We ran r2SCAN on HfTi2C2 (C2/c) and found that its bulk modulus is 182 GPa.

When V_O^0 in monoclinic Li4Cu3Ni3Te2O16 (C2) is calculated with r2SCAN, the change of the net moment by a vacancy is 2 μB.

We ran r2SCAN on orthorhombic yttrium borate (Pnma) (element: O) and found that its mean screening shift of O 1s is 2.52 eV.

When monoclinic KBiO2 (C2/c) is calculated with r2SCAN, the hole self-trapping energy is 0.167 eV and the depth of the self-trapped hole's level is 0.69 eV.

We ran r2SCAN+rVV10 on orthorhombic La2In3Bi3 (Pmmm) and found that its elongation of the equilibrium shape is 1.03, its flatness of the equilibrium shape is 1.074, its mean surface energy of the equilibrium shape is 0.70 J/m², its formation energy of a 5 nm particle is -0.476 eV per atom and its sphericity of the equilibrium shape is 0.94.

We ran r2SCAN on NdSbO4 (P21/c) and found that its volume is 13.3 Å³ per atom.

When monoclinic Bi2Te2O7 (C2/m) is calculated with HSE06, the theoretical least direct gap is 4.17 eV and the theoretical band gap with spin-orbit coupling is 3.41 eV.

When Y3NiAl3Ge2 (P-62m) is calculated with r2SCAN, the elongation of the equilibrium shape is 1.27, the flatness of the equilibrium shape is 1, the share of the equilibrium shape on its main form of face is 49 %, the mean surface energy of the equilibrium shape is 1.244 J/m², the formation energy of a 5 nm particle is -0.619 eV per atom and the sphericity of the equilibrium shape is 0.95.

We ran HSE06 on orthorhombic Cs2MnS2 (Ibam) and found that its theoretical least direct gap is 3.75 eV.

When monoclinic BaAl2Ti2O8 (C2/c) is calculated with r2SCAN, the formation energy is -3.32 eV per atom.

We ran r2SCAN+rVV10 on tetragonal Nb5S2 (I4/mmm) and found that its volume is 17.1 Å³ per atom.

As measured, K4GeSe4 (cubic) has a band gap of 2.46 eV. We ran HSE06 on K4GeSe4 (P21) and found that its theoretical least direct gap is 2.83 eV and its theoretical band gap with spin-orbit coupling is 2.78 eV.

We ran r2SCAN on orthorhombic CePd3In2 (Pnma) and found that its bulk modulus is 103 GPa.

When tetragonal Zr6TlAl (P4/mmm) is calculated with r2SCAN, the shear modulus is 54 GPa and the Young's modulus is 138 GPa.

We ran r2SCANh on monoclinic Cd15ReO8Te8 (C2) and found that its theoretical band gap is 0.00 eV.

When orthorhombic La3CuSn2 (Pnma) is calculated with PBEsol, the volume is 28.5 Å³ per atom.

When the (101) surface of Zr4AlSi (I422) is calculated with RPBE (remark: on the first side of (101), next to Zr, at a higher saddle than the lowest, with the bond at 1.85 Å), the transition-state energy for splitting N2 in RPBE is -1.902 eV.

When Co2PdSe4 (Fd-3m) is calculated with r2SCAN, the bulk modulus is 108 GPa.

We ran the study of adsorption in HSE06+D4 (starting from r2SCAN+rVV10's structures) on a tetragonal AuSn5Se4(001) slab (I4/m) (slab: large) and found that its adsorption energy of CO by HSE06+D4 is -0.16 eV.

In the lab, LuFe2 (Fd-3m) shows a saturation moment per atom of 0.99 μB (C15). We ran r2SCAN on C15 LuFe2 (Fd-3m) and found that its magnetic moment is 1.24 μB per atom.

We ran r2SCAN on Zn16CrHf7O32 (C2/m) and found that its density is 6.80 g/cm³, its energy above competing phases is 83 meV/atom and its cohesive energy is 5.30 eV/atom.

We ran r2SCAN+rVV10 on an orthorhombic Sc4SbS2(130) slab (Cmcm) and found that its work function is 3.39 eV.

When an orthorhombic Ca3ZnAl4O10(101) slab (Pca2_1) is calculated with r2SCAN (remark: perhaps lowered by a distortion), the surface energy is 1.46 J/m².

We ran r2SCAN+rVV10 on a rhombohedral Y2PtSe(10-14) slab (R-3m) and found that its surface energy is 0.95 J/m².